First-principles data

Crystal & Space group & System & Theory & Remark & Result & measured \\
\hline
Nb6 Sn6 Sr1 & P6/mmm & - & r2SCAN & - & electronic DOS in a window of about ±0.4 eV centered on the Fermi energy 0.514 states/eV per atom & - \\
Ga4 Sc1 Zr1 & F$\bar{4}$3m & titanium-on-zirconium substitution, 1 out of 4 & HSE06 & - & substitution energy E$_{sub}$ 0.83 eV & - \\
cubic NaNbO$_3$ & - & - & AM05 & - & calculated E$_{gap}$ 1.52 eV & optical gap = 3.29 eV (cubic, powder, polymerised gel synthesis, UV-visible absorption) \\
A15 Ti$_3$Ir & Pm$\bar{3}$n & zinc-on-titanium substitution, dopant: Zn, 16.7% & TPSS & - & electronic DOS in a window of about ±0.4 eV centered on the Fermi energy 1.067 states/eV per atom & - \\
Nb1 Rh1 (1 0 1) & P4/mmm & slab thickness = 11.4 Å & HSE06 & - & calculated E$_{gap}$ 0.00 eV & bulk Nb1 Rh1 (L1_0, P4/mmm): band gap = 0 eV (a metal, no gap) \\
Hf1 Ru1 Si1 (0 1 0) & Pnma & slab thickness = 6.1 Å & vdW-DF-cx & doubtful: it includes the strain energy of another functional's geometry & E$_{surf}$ 2.83 J m⁻² & - \\
Au1 Co1 Na2 O4 (0 1 0) & Amm2 & slab thickness = 3.6 Å & MACE-MPA-0 (machine-learned potential) & not the ground state & E$_{surf}$ 0.33 J m⁻² & - \\
Co3 Y4 Zn1 & Pmm2 & neutral vacant yttrium site (next to 5 Co and 2 Zn), vs. pure elements, 32 atoms/cell & r2SCAN & - & energy of formation 3.35 eV & - \\
Cu1 Ir1 Rh1 Si1 & F$\bar{4}$3m & - & HSE06 & - & electronic DOS in a window of about ±0.4 eV centered on the Fermi energy 0.239 states/eV per atom & - \\
rock-salt NaCl & Fm-3m & (001) surface, 14.0 Å film & r2SCAN & - & electron affinity χ 1.07 eV & NaCl (rock salt, Fm-3m): electron affinity = 0.5 eV (single crystal, from lowering of Na work function at Na colloids in NaCl, photoconductivity versus photoemission threshold) \\
Au1 In4 Pd5 & P4/mmm & neutral vacant gold site, 40-atom supercell & N12 & - & electronic DOS in a window of about ±0.4 eV centered on the Fermi energy 0.343 states/eV per atom & - \\
Mg5 Zn4 (1 0 0) & I4/mmm & slab thickness = 4.4 Å & HSE06 & doubtful: it includes the strain energy of another functional's geometry & E$_{surf}$ 0.77 J m⁻² & - \\